DFT results

| crystal | symmetry | system | functional | remark | result |
|---|---|---|---|---|---|
| ordered Hf0.5Zr0.5O2 | Pc | C–C complex (CO–CO), polar orthorhombic phase, Hf and Zr in alternate (001) planes, charge +1, spin 1/2, on the O site with 2 Hf and 2 Zr at a mean 2.19 Å and the O site with 2 Hf and 2 Zr at a mean 2.19 Å, about C1 symmetry, nucleus: Zr with 5 O at 2.04 to 2.25 Å and 2 C at 2.24 to 2.27 Å, 2.24 Å from the atom with the most spin | HSE | this charge is never the stable one | net spin on the atom (in its Voronoi cell) 0.145 electrons; net s spin on the atom (in its PAW sphere) 0.010 electrons; net p spin on the atom (in its PAW sphere) 0.004 electrons; net d spin on the atom (in its PAW sphere) 0.101 electrons; net f spin on the atom (in its PAW sphere) 0.002 electrons |
| diamond cubic silicon | Fd-3m | Na–Au complex (Na_i–Au_Si), charge -1, spin 1/2, about C1 symmetry, nucleus: Si with 4 Si at 2.35 to 2.36 Å, 3.83 Å from the atom with the most spin | DD-PBE0 on HSE06 geometries | - | net spin on the atom (in its Voronoi cell) 0.027 electrons |
| polar orthorhombic hafnium oxide | Pca21 | Ta–Sc complex (TaHf–ScHf), charge -1, spin 1/2, about C1 symmetry, nucleus: Hf with 7 O at 2.01 to 2.25 Å, 3.9 Å from the atom with the most spin | PBEsol on HSE06 geometries | the electron may be partly the host's own | net spin on the atom (in its Voronoi cell) 0.008 electrons |
| 3C-silicon carbide | - | vacancy–B complex (VC–BC), 3C polytype, charge 0, spin 1/2, about Cs symmetry, nucleus: Si with 3 C at 1.86 to 1.91 Å, 3.19 Å from the atom with the most spin, mean of 2 alike | HSE | - | net spin on the atom (in its Voronoi cell) 0.147 electrons; net s spin on the atom (in its PAW sphere) 0.013 electrons; net p spin on the atom (in its PAW sphere) 0.044 electrons; net d spin on the atom (in its PAW sphere) 0.007 electrons |